First-principles data

orthorhombic Ge2LaPt [#63] | r2SCAN meta-GGA | NN Pt–Ge separation 2.47 Å | NN La–Ge separation 3.30 Å
monoclinic IrRhTi4 [#12] | r2SCAN meta-GGA | Im ε_inter at ħω = 0.5 eV 46 | Im ε_inter at ħω = 0.75 eV 52 | Im ε_inter at ħω = 1 eV 44 | Im ε_inter at ħω = 1.25 eV 34 | Im ε_inter at ħω = 1.5 eV 32 | Im ε_inter at ħω = 2 eV 35